First-principles data

At the r²SCAN level, CoSc3C4 [Immm] (remark: the magnetic order is undecided) shows a magnetic moment of 0.00 μB per atom.

At the r2SCAN+rVV10 level, Bi2AgSbO6 [P2_1/m] shows a density of 8.51 g/cm³, an energy above competing phases of 33 meV/atom and a cohesive energy of 4.10 eV/atom.